Computed values

[r2SCAN meta-GGA] AlPt4Ca2Si3 (space group P-4m2): E_f = -1.05 eV/atom
[r2SCAN+rVV10] GaCd2AgSe2S2 (space group Cm): E_f = -0.59 eV/atom
[HSE06 hybrid DFT] jeppeite (potassium hexatitanate): E_f = -3.07 eV/atom
[r2SCAN+U] Fe5Na3O9 (space group C2/c): E_f = -1.76 eV/atom